DFT results

the gas-phase DEA reaction SeS2 + e⁻ → SeS⁻ + S was studied in CCSD(T)//ωB97X-D3(BJ) (remark: not checked against measurements), where its 0 K thermochemical threshold energy equals 0.50 eV.
electron-impact ion-pair formation from gas-phase YCl3(AsH3) producing YCl3⁻ and AsH3⁺ was studied in r²SCAN-D4//ωB97X-D3(BJ) (remark: not checked against measurements), where its 0 K thermochemical threshold energy equals 8.84 eV.
the gas-phase dissociative ionization e⁻ + Sc(NCO)3 → Sc(NCO)2⁺ + NCO + 2 e⁻ was studied in PBE0-D3(BJ)//ωB97X-D3(BJ) (remark: not checked against measurements), where its 0 K thermochemical threshold energy equals 11.94 eV.
Within B2GP-PLYP-D3(BJ)//ωB97X-D3(BJ), the gas-phase dissociative ionization e⁻ + Sn(allyl)Me3 → SnMe3 + allyl⁺ + 2 e⁻ (remark: not checked against measurements) is found to have a 0 K thermochemical threshold energy of 10.34 eV.
the gas-phase dissociative electron attachment e⁻ + RhMe(CO)4 → Rh(CO)4⁻ + CH3 was studied in ωB97M-V//ωB97X-D3(BJ) (remark: not checked against measurements), where its 0 K thermochemical threshold energy equals -0.52 eV.
the gas-phase dissociative electron attachment e⁻ + SnEt → Sn⁻ + C2H5 was studied in B2GP-PLYP-D3(BJ)//ωB97X-D3(BJ) (remark: not checked against measurements), where its 0 K thermochemical threshold energy equals 0.91 eV.
the gas-phase dissociative ionization e⁻ + RuF(CO)4 → RuF(CO)3⁺ + CO + 2 e⁻ was studied in B2GP-PLYP-D3(BJ)//ωB97X-D3(BJ) (remark: not checked against measurements), where its 0 K thermochemical threshold energy equals 9.25 eV.
the reaction SiH(NSi2H6)(g) + e⁻ → Si(NSi2H6)(g) + H⁻(g) was studied in PBE0-D3(BJ)//ωB97X-D3(BJ) (remark: not checked against measurements), where its 0 K thermochemical threshold energy equals 2.45 eV.
the gas-phase dissociative electron attachment e⁻ + ZnMe(NHtBu) → Zn(NHtBu) + CH3⁻ was studied in ωB97M-V//ωB97X-D3(BJ) (remark: not checked against measurements), where its 0 K thermochemical threshold energy equals 3.24 eV.
the gas-phase ion-pair formation e⁻ + BrCl → Br⁺ + Cl⁻ + e⁻ was studied in ωB97M-V//ωB97X-D3(BJ) (remark: not checked against measurements), where its 0 K thermochemical threshold energy equals 10.28 eV.
the gas-phase dissociative ionization e⁻ + ZnCl(NEt2) → ZnCl + NEt2⁺ (rearranged) + 2 e⁻ was studied in r²SCAN-D4//ωB97X-D3(BJ) (remark: not checked against measurements), where its 0 K thermochemical threshold energy equals 8.05 eV.
Within CCSD(T)//ωB97X-D3(BJ), the gas-phase DEA reaction SbF3 + e⁻ → SbF2⁻ + F (remark: not checked against measurements) is found to have a 0 K thermochemical threshold energy of 3.65 eV.
Within B2GP-PLYP-D3(BJ)//ωB97X-D3(BJ), the gas-phase electron–AlBr2 collision process yielding the AlBr⁺ fragment ion, a neutral Br atom and 2 free electrons (remark: not checked against measurements) is found to have a 0 K thermochemical threshold energy of 11.31 eV.
Within PBE0-D3(BJ)//ωB97X-D3(BJ), the gas-phase dissociative electron attachment e⁻ + GaMe3(AsH3) → GaMe2(AsH3)⁻ + CH3 (remark: not checked against measurements) is found to have a 0 K thermochemical threshold energy of 2.25 eV.
Within PBE0-D3(BJ)//ωB97X-D3(BJ), the gas-phase ion-pair formation e⁻ + SeCl2 → SeCl⁺ + Cl⁻ + e⁻ (remark: not checked against measurements) is found to have a 0 K thermochemical threshold energy of 8.27 eV.
Within PBE0-D3(BJ)//ωB97X-D3(BJ), I⁻ formation from gaseous TaCl2I by electron-induced ion-pair dissociation, leaving TaCl2⁺ (remark: not checked against measurements; a ground state's spin is unsure) is found to have a 0 K thermochemical threshold energy of 8.13 eV.
Within r²SCAN-D4//ωB97X-D3(BJ), the gas-phase dissociative ionization e⁻ + Ru(allyl)(CO)2 → Ru(allyl)(CO) + CO⁺ + 2 e⁻ (remark: not checked against measurements) is found to have a 0 K thermochemical threshold energy of 16.14 eV.
the gas-phase dissociative ionization e⁻ + MoH2Cl4 → MoH2Cl3 + Cl⁺ + 2 e⁻ was studied in B2GP-PLYP-D3(BJ)//ωB97X-D3(BJ) (remark: not checked against measurements; the neutral has a lower form), where its 0 K thermochemical threshold energy equals 14.96 eV.
the gas-phase dissociative ionization e⁻ + SnCl3(NC4H8) → SnCl2(NC4H8) + Cl⁺ + 2 e⁻ (ligand: pyrrolidino) was studied in B2GP-PLYP-D3(BJ)//ωB97X-D3(BJ) (remark: not checked against measurements), where its 0 K thermochemical threshold energy equals 16.00 eV.
the gas-phase reaction e + SiF → Si⁺ + F + 2e was studied in B2GP-PLYP-D3(BJ)//ωB97X-D3(BJ) (remark: not checked against measurements), where its 0 K thermochemical threshold energy equals 14.03 eV.
Within ωB97M-V//ωB97X-D3(BJ), the gas-phase ion-pair formation e⁻ + SnH2I2 → SnHI2⁺ + H⁻ + e⁻ (remark: not checked against measurements) is found to have a 0 K thermochemical threshold energy of 9.77 eV.
Within r²SCAN-D4//ωB97X-D3(BJ), Cl⁺ fragment ion production via e⁻ + TaF4Cl → TaF4 + Cl⁺ + 2e⁻ in the gas phase (remark: not checked against measurements) is found to have a 0 K thermochemical threshold energy of 17.42 eV.
the gas-phase ion-pair formation e⁻ + MoCpMe2 → MoCpMe⁺ + CH3⁻ + e⁻ was studied in r²SCAN-D4//ωB97X-D3(BJ) (remark: not checked against measurements; a ground state's spin is unsure), where its 0 K thermochemical threshold energy equals 8.43 eV.
Within ωB97M-V//ωB97X-D3(BJ), H⁺ fragment ion production via e⁻ + SiH(OSiH3) → Si(OSiH3) + H⁺ + 2e⁻ in the gas phase (remark: not checked against measurements) is found to have a 0 K thermochemical threshold energy of 16.64 eV.
Within ωB97M-V//ωB97X-D3(BJ), the gas-phase dissociative ionization e⁻ + OsOCl3 → OsOCl2⁺ + Cl + 2 e⁻ (remark: not checked against measurements) is found to have a 0 K thermochemical threshold energy of 11.74 eV.
the gas-phase dissociative ionization e⁻ + GaMe3(CO) → GaMe3⁺ + CO + 2 e⁻ was studied in CCSD(T)//ωB97X-D3(BJ) (remark: not checked against measurements), where its 0 K thermochemical threshold energy equals 8.83 eV.
the gas-phase dissociative electron attachment e⁻ + Ti(OMe)4 → Ti(OMe)3⁻ + OCH3 was studied in ωB97M-V//ωB97X-D3(BJ) (remark: not checked against measurements), where its 0 K thermochemical threshold energy equals 3.75 eV.
the gas-phase dissociative electron attachment e⁻ + MeC≡CMe → CH3CCCH2⁻ + H (parent molecule: 2-butyne) was studied in r²SCAN-D4//ωB97X-D3(BJ) (remark: not checked against measurements), where its 0 K thermochemical threshold energy equals 3.00 eV.
the gas-phase electron–BCl3(OH2) collision process yielding the BCl2(OH2)⁺ fragment ion, a neutral Cl atom and 2 free electrons was studied in B2GP-PLYP-D3(BJ)//ωB97X-D3(BJ) (remark: not checked against measurements), where its 0 K thermochemical threshold energy equals 10.52 eV.
the gas-phase dissociative electron attachment e⁻ + GaMeCl2 → GaMeCl⁻ + Cl was studied in B2GP-PLYP-D3(BJ)//ωB97X-D3(BJ) (remark: not checked against measurements), where its 0 K thermochemical threshold energy equals 2.53 eV.
Within r²SCAN-D4//ωB97X-D3(BJ), the gas-phase ion-pair formation e⁻ + Mo(CNMe) → Mo⁺ + CNMe⁻ (as loosely held pieces) + e⁻ (CNMe: methyl isocyanide) (remark: not checked against measurements; a ground state's spin is unsure) is found to have a 0 K thermochemical threshold energy of 8.46 eV.
the gas-phase ion-pair formation e⁻ + GaMe2(nBu) → GaMe(nBu)⁺ + CH3⁻ + e⁻ was studied in PBE0-D3(BJ)//ωB97X-D3(BJ) (remark: not checked against measurements), where its 0 K thermochemical threshold energy equals 8.73 eV.